r²SCAN+D3(BJ) gives Ga substituting for Zr in Hf2Zr2VS10 (C2/m) (1 in 4) a net spin moment of the cell of 1 μB and a largest spin moment on one atom of 0.964 μB.

rMS-RPBEl predicts that the (11-20) surface of RbFeO6I (#149) (film thickness 10.1 Å) has a largest spin moment on one atom of 3.204 μB.

vdW-DF2 gives the (110) surface of BNbO4 (#216) (film thickness 8.1 Å) (remark: doubtful: it includes the strain energy of another functional's geometry) a surface energy of 2.04 J/m2.

HSE12 gives a Mg_Zn center in Y2ZnAl (#225) (site fraction 1/8) a density of states within about 0.4 eV of the Fermi level of 0.425 states/eV per atom.

DFT (r2SCAN) predicts that the (0001) surface of BaPb3 (#166) (film thickness 22.9 Å) has a mean distance to the nearest neighbour of 3.372 Å, a distance between the film's outermost nuclei of 20.28 Å and a shortest distance between two atoms of 3.174 Å.

DFT (r2SCAN) gives a F_Cl center (6-fold site) in RbCl2 (#139) (site fraction 1/20) a substitution energy of -1.16 eV.

DFT (PBEsol) gives a neutral Vac_Y center (6-fold site) in Y3VO7 (#20) (supercell size: 44 atoms, reference: pure elements) a formation energy of 13.53 eV.

DFT (r2SCAN) gives the (110) surface of Ta5Mo4Ni (#123) (film thickness 6.8 Å) a computed band gap of 0.00 eV.